Calculated properties

compound & system & method & remark & conduction band minimum below the vacuum level [eV] \\
\hline
ZnSiCl6 & ultrathin sheet & DFT-r2SCAN & - & 3.5 \\
CoIrCl6 & ultrathin sheet, +1.5% in-plane biaxial strain & TPSS & - & 5.4 \\
MoW3Se8 & sheet & DFT-PBEsol & - & 3.6 \\
MnBi2S2Te2 & ultrathin sheet & DFT-HSE06 & doubtful & 3.7 \\
In2GaSe3 & ultrathin sheet, uniaxial strain of -0.5% parallel to the shortest primitive vector & DFT-PBEsol & - & 4.2 \\
bismuth sulphide & ultrathin sheet, at the lattice parameters of Bi2Se3 & r2SCAN+D3(BJ) & - & 4.6 \\
Sn2NBr & ultrathin sheet, uniaxial ΔL/L0 = +1.6% along the in-plane direction orthogonal to a shortest lattice vector & WC & - & 4.9 \\
ScBiSb2Se2Te4 & ultrathin sheet & SCAN & doubtful & 4.6 \\
ordered Ga0.5Al0.5Te & ultrathin sheet, +0.8% in-plane biaxial strain & DFT-PBEsol & doubtful & 3.7 \\
diyttrium trisulfide & ultrathin sheet & DFT-PBE & - & 4.6 \\
tungsten(IV) telluride & ultrathin sheet & HSE06@PBE & - & 3.1 \\
ordered Ge0.5Sn0.5SSe & ultrathin sheet & DFT-PBEsol & - & 5.6 \\
ordered SnS0.5Se0.5 & ultrathin sheet & WC & doubtful & 3.4 \\
WSTe & ultrathin sheet, -0.5% in-plane biaxial strain & DFT-PBE & doubtful & 3.0 \\
ordered GeS0.5Se0.5 & ultrathin sheet & DFT (LDA) & - & 3.6 \\
In2Ga4Se3S3 & sheet, +1.5% uniaxial strain along a shortest lattice vector & DFT-PBEsol & doubtful & 4.2 \\
BiSbSe3 & ultrathin sheet, uniaxial strain of -2% parallel to the shortest primitive vector & DFT-PBEsol & - & 4.9 \\
GeSSe & ultrathin sheet, at the lattice parameters of SnSSe & BLYP+SOC & doubtful & 5.5 \\
molybdic anhydride & ultrathin sheet, -1.5% in-plane biaxial strain & PBE+SOC & - & 6.8 \\
CdSeMoO6 & sheet, +3% biaxial strain in its plane & DFT-r2SCAN & - & 5.3 \\
sodium tetraiodoindate & ultrathin sheet & DFT-PBE & - & 4.9 \\
NaGaI4 & ultrathin sheet & DFT-r2SCAN & - & 5.0 \\
VReS4 & sheet, +4.5% uniaxial strain along a shortest lattice vector, other dimensions held & DFT-HSE06 & - & 4.8 \\
Hf2ZrSe6 & sheet, -1.5% biaxial strain in its plane & DFT-PBEsol & - & 5.1 \\
YOCl & sheet & DFT-PBEsol & - & 2.3 \\
ordered AlSe0.5S0.5 & ultrathin sheet & PBE+D3(BJ) & - & 3.9 \\
ordered Cd0.5Zn0.5Br2 & ultrathin sheet & DFT-PBEsol & - & 3.6 \\
CdI2 & sheet & DFT-r2SCAN & - & 3.8 \\
calcium dichloride & ultrathin sheet, uniaxial ΔL/L0 = -3% along the in-plane direction orthogonal to a shortest lattice vector & DFT (LDA) & - & 2.8 \\
bismuth(III) chloride & ultrathin sheet, -2.4% in-plane biaxial strain & DFT-PBEsol & - & 4.2 \\
Hf2PtSnS8 & ultrathin sheet & DFT-PBEsol & - & 5.4 \\
SnGeSc4Se4Te4 & sheet & DFT-PBEsol & doubtful & 4.7 \\